Calculated properties

compound; space group; case; functional; remark; result
InGaS2; -; 2D form; DFT-r2SCAN; -; "cell length a 3.729 angstrom; vertical distance between the top and bottom atoms 4.892 angstrom"
TiMoN; I41md; -; DFT-PBE; doubtful: it includes the strain energy of another functional's geometry; E_form -0.80 eV atom⁻¹